Q: What does vdW-DF2 give for Ni₅Pd(101̄0) [P3̄m1, No. 164] (film 4.4 angstroms in thickness)?
A: The vacuum work function is 4.85 eV.

Task: estimate the DFT (r2SCAN) result for a neutral interstitial xenon atom (Xeᵢ) in O₆PtSrTe [P312, No. 149] (27-atom cell, μi = μi(pure element)).
Answer: ΔEf 5.64 eV

Q: What does DFT (PBEsol) give for a neutral vacancy on the cobalt sublattice (V_Co) (next to 10 Co and 2 Ni) in Co₅Ni [P6̄2m, No. 189] (cell size N_atoms = 36)?
A: The electronic DOS in a window of about ±0.4 eV centered on the Fermi energy is 0.967 states/eV per atom, the spin polarisation in the vicinity of the Fermi level is -53.99 %, the total magnetization of the cell is 51.16 Bohr magnetons and the maximum site-projected spin moment is 1.720 Bohr magnetons.

Q: What does DFT (PBEsol) give for CrIr₅(110) [P4/mmm, No. 123] (film 7.6 angstroms in thickness)?
A: The electronic DOS in a window of about ±0.2 eV centered on the Fermi energy is 1.266 states/eV per atom, the spin polarisation in the vicinity of the Fermi level is 7.55 % and the maximum site-projected spin moment is 1.726 Bohr magnetons.

Task: estimate the DFT (r2SCAN) result for a (110) film of Ta3MnRu2 (about 9 Å thick).
Answer: vacuum work function 4.67 eV

Task: estimate the TM result for Au₂Mg₂Y(100) [I4/mmm, No. 139] (film 6.1 angstroms in thickness).
Answer: vacuum work function 3.67 eV

Task: estimate the DFT (r2SCAN) result for Pt2Al [Pnma].
Answer: electronic DOS in a window of about ±0.4 eV centered on the Fermi energy 0.346 states/eV per atom, isotropic shear modulus μ (Hill approximation) 66.92 GPa, modulus of elasticity (Hill average) 182.6 GPa, Poisson's ratio (Voigt–Reuss–Hill average) 0.364, aggregate compressional wave velocity VP 4.451 km/s and transverse elastic wave velocity in the polycrystal 2.057 km/s

Task: estimate the DFT (r2SCAN) result for W substituting for Sc (3-fold site) in Sc3C2Sb [P63/mmc] (1 in 18).
Answer: unit cell dimension a 3.368 Å, lattice parameter c 19.90 Å, average distance from the dopant site to its 3 nearest neighbors 1.988 Å and relative change in mean atomic volume -1.940 %

Task: estimate the PET-OMat-S (machine-learned potential) result for CuFeZr₃(100) [C2/m, No. 12] (film 15.7 angstroms in thickness) (remark: doubtful).
Answer: γ_surf 1.44 J/m2

Q: What does DFT (r2SCAN) give for WMo8Pt3 [P2/m]?
A: The electronic DOS in a window of about ±0.4 eV centered on the Fermi energy is 0.796 states/eV per atom.

Q: What does rVV10 give for a neutral interstitial boron atom (Bᵢ) in Ag₂Au₉Sr₃ [C2/m, No. 12] (28-atom cell, μi = μi(pure element)) (remark: doubtful: it includes the strain energy of another functional's geometry)?
A: The ΔEf is 2.37 eV.

Task: estimate the DFT (r2SCAN) result for Pd₂SnY(110) [Fm3̄m, No. 225] (film 4.7 angstroms in thickness).
Answer: ⟨dNN⟩ 2.758 Å, height difference between the highest and lowest nuclei in the film 2.649 Å and minimum atomic pair distance r_min 2.756 Å